Simulation summary

[r2SCAN+rVV10] a-SiO2 with a surface OH coverage of 4.1 per nm², inhibitor layer of (dimethylamino)dimethyl(octyl)silane (bound by SiMe2(nOct)(NMe2) + H* → SiC10H23* + C2H7N), 1.45 nm² cell, 0.7 molecules per nm² (remark: one patch of a glass that a learned potential made; the slab has a lower form): absolute energy of the slab's highest occupied level (vs. vacuum) = -6.92 eV, LUMO energy of the slab relative to the vacuum level = -1.79 eV
[r2SCAN+rVV10] Si(100)-(2×1), with one OH and one H on each dimer, and every OH on the same side of the row, reaction O-H* + SiCl4 → O-SiCl3* + HCl (first ligand exchange), 1.18 nm² cell (remark: its k-points omit Γ, so the gap may be too wide): energy of the slab's highest occupied state with respect to vacuum prior to reaction = -4.94 eV, lowest unoccupied orbital energy of the unreacted slab on the vacuum scale = -3.39 eV, vacuum-referenced highest occupied level of the reacted slab once any volatile product has desorbed = -5.14 eV